Within AM05, ZrN (space group P6_3/mmc, No. 194) (remark: doubtful) is found to have a Fermi-surface average of vF of 4.822 10⁵ m/s.
Within r2SCAN meta-GGA, AgGaSn (space group I4mm) (remark: doubtful) is found to have a Fermi-surface average of vF of 11.60 10⁵ m/s.
RhCo3 (space group R-3m) was studied in DFT (PBEsol), where its Fermi-surface average of vF equals 2.862 10⁵ m/s, its maximum local spin moment equals 1.740 μ_B, its orientationally averaged unscreened plasma frequency equals 6.584 eV, its bare in-plane plasma frequency ωp,ab equals 6.836 eV, its c-axis Drude plasma frequency equals 6.048 eV and its orientationally averaged ρλ figure of merit equals 5.535 10⁻¹⁶ Ω m².
Within DFT (PBEsol), TiTe (space group Fm-3m, No. 225) (remark: not the ground state; doubtful) is found to have a Fermi-surface average of vF of 3.203 10⁵ m/s and a relative energy E_rel vs. the NiAs-type polymorph of 311.5 meV per atom.
Within r2SCAN meta-GGA, Ta3Sn (space group Pm-3m, No. 221) (remark: doubtful) is found to have a Fermi-surface average of vF of 3.065 10⁵ m/s.
Within DFT-LDA, CdSnS2 (space group P4mm) is found to have a Fermi-surface average of vF of 3.970 10⁵ m/s.
Within r²SCAN+D3(BJ), ZrSe2 (space group Fm-3m, No. 225) is found to have a Fermi-surface average of vF of 3.321 10⁵ m/s and a total-energy difference E − E_P42/nmc of 67.65 meV per atom.
Within PBE+SOC, CdSiSb2 (space group P4/mmm, No. 123) (remark: doubtful) is found to have a Fermi-surface average of vF of 9.052 10⁵ m/s.